First-principles data

crystal, symmetry, case, method, remark, surface energy σ [J/m²]
ScFeSi, P4/nmm, "(100) surface, 5.8 Å film", rMS-RPBEl, doubtful: it includes the strain energy of another functional's geometry, 2.13
Au2SnBi(11-20) surface, P-6m2, 8.9 Å film, r2SCAN, -, 0.56
CdTe, Pmmn, "(001) surface, 13.8 Å film", N12, doubtful: it includes the strain energy of another functional's geometry, 0.37
Y8IrZn2, C2/m, "(110) surface, 9.6 Å film", vdW-DF3-opt1, doubtful: it includes the strain energy of another functional's geometry, 1.16
ZrNb2WN4(11-20) surface, P3m1, 7.4 Å film, optPBE-vdW, doubtful: it includes the strain energy of another functional's geometry, 2.25
ordered Cd0.5Hg0.5Te(001) surface, Pnma, 6.0 Å film, PET-MAD-S 1.6 (machine-learned potential), -, 0.31
Mn2AlSi(100) surface, I4/mmm, 7.5 Å film, AM05, doubtful: it includes the strain energy of another functional's geometry, 2.19
La2Pd2Sn(101) surface, P4/mbm, 12.2 Å film, PBEsol, -, 1.16